DFT results

According to revPBE, the point defect Sr_Ba in BaHfCCl in R3m (25% Sr substitution) has a density of states within about 0.4 eV of the Fermi level of 0.390 states/eV per atom.
According to PBEsol, the point defect Zr_Hf in cubic Laves phase HfMo2 (1 out of 8) has a density of states within about 0.4 eV of the Fermi level of 0.576 states/eV per atom.
According to r2SCAN, TiNb2TaO8 in Pm has a density of states within about 0.4 eV of the Fermi level of 0.482 states/eV per atom.
According to PBE, the point defect Cu_Fe in C15 HfFe2 in Fd-3m (1 out of 16) has a density of states within about 0.4 eV of the Fermi level of 0.872 states/eV per atom, a spin polarisation near the Fermi level of -14.50 %, a net spin moment of the cell of 22.68 μB and a largest spin moment on one atom of 1.858 μB.